At the r²SCAN level, Cu₂AgAu₂ [P4/mbm, No. 127] shows an unscreened Drude ħω_p of 6.48 eV, a minimum unscreened ħω_p over polarizations of 5.78 eV, a −ε′/ε″ (633 nm) of 0.92, a total solar absorptance of an opaque surface of 27 %, a daylight transmittance of a 10 nm film of 34 % and a width of the hyperbolic frequency range of 0.00 eV.
At the r²SCAN level, CaTiIr₂Al [I-4m2, No. 119] shows a C11 of 170 GPa, a C12 of 103 GPa, a C13 of 116 GPa, a C33 of 226 GPa, a C44 of 33.1 GPa and a C66 of 65.4 GPa.
According to r²SCAN+rVV10, La₃IrS₂ [I4/mmm, No. 139] has a B0 of 80 GPa.
According to r²SCAN, Y₅Al₄ [C2/m, No. 12] has a C44 of 60.2 GPa, a C55 of 31.8 GPa, a C66 of 47.9 GPa, a C15 of -10.6 GPa, a C25 of 5.5 GPa and a C35 of -13.7 GPa.
According to r²SCAN, Na3Ag2IrO6 [C2/m] has an electron occupation of the 4d subshell per silver atom of 9.6, a barycentre of the filled part of the Ag 4d band referenced to the Fermi energy of -3.12 eV, an electron occupation of the 5d subshell per iridium atom of 6.1, a barycentre of the filled part of the Ir 5d band referenced to the Fermi energy of -5.28 eV, an electron occupation of the 2p subshell per oxygen atom of 5.0 and a barycentre of the filled part of the O 2p band referenced to the Fermi energy of -3.50 eV.
According to r²SCAN, Co₂Pt [I4/mmm, No. 139] has a magnitude of ms(Co) with SOC of 2.05 μB, a magnitude of ms(Pt) with SOC of 0.32 μB and a net spin moment with SOC of 4.17 μB per formula unit.
According to r²SCAN+rVV10, C₆H₆NO₆P [P2₁, No. 4] has an EFG tensor eigenvalue Vzz for P of 2.66 ×10²¹ V/m², a phosphorus electric field gradient (EFG) asymmetry parameter of 0.51, an EFG tensor eigenvalue Vzz for N of -2.45 ×10²¹ V/m², a nitrogen electric field gradient (EFG) asymmetry parameter of 0.09, a magnitude of e²qQ/h at the N site of 1.21 MHz and a highest N NQR frequency of 0.937 MHz.
According to r²SCAN, Y₅SeS₄ [C2/m, No. 12] has a daylight transmittance of a 10 nm film of 75 %, a width of the hyperbolic frequency range of 0.00 eV and an average interband ε₂ between 800 and 2500 nm of 14.
According to r²SCAN, HfTa₂N [P4/nmm, No. 129] has a C11 of 287 GPa, a C12 of 190 GPa, a C13 of 180 GPa, a C33 of 360 GPa, a C44 of 92.7 GPa and a C66 of 116 GPa.
According to r²SCAN, SnGe₄Se₅ [C2/m, No. 12] has a B0 of 56 GPa.
According to r²SCAN+rVV10, C₆H₁₄CuN₂O₆ [P2₁, No. 4] has a hole density-of-states effective mass of 7.5 m₀, a VB effective density of states at 300 K of 5.1e+20 cm⁻³ and a splitting between the top valence band and the next same-spin band of 0.15 eV.
According to r²SCAN, LiSrP [P-6m2, No. 187] has a m*_DOS (electrons) of 2.0 m₀, a conduction-band effective DOS at 300 K of 6.9e+19 cm⁻³, an energy separation to the next conduction band of 3.02 eV, a hole effective mass of 0.66 m₀, a hole density-of-states effective mass of 1.3 m₀ and a VB effective density of states at 300 K of 3.9e+19 cm⁻³.